DFT (r2SCAN) gives orthorhombic CaCuO2 in Cmmm a cell volume per atom of 12 Å³ per atom. EAM (force field) gives orthorhombic Fe3PtPd2Ni2 in Amm2 a cell volume per atom of 13 Å³ per atom. GFN1-xTB (tight binding) predicts that InB7P6As2 in P3m1 (-1.6% biaxial strain in the (0001) plane) has a cell volume per atom of 13 Å³ per atom. DFT (r2SCAN) predicts that tetragonal Nb2VSi2 in P4/mbm has a cell volume per atom of 15 Å³ per atom. hybrid DFT (HSE06) predicts that Mg2CuScSe4 in I-4 (at 6 GPa) has a cell volume per atom of 23 Å³ per atom. MACE-MPA-0 (machine-learned potential) predicts that trigonal Sn3C2Si3 in P3m1 has a cell volume per atom of 18 Å³ per atom. SCAN+rVV10 predicts that pyrite-type SiN2 has a cell volume per atom of 7 Å³ per atom. DFT (PBEsol) predicts that orthorhombic PbSnTe2 in Pmmm has a cell volume per atom of 32 Å³ per atom.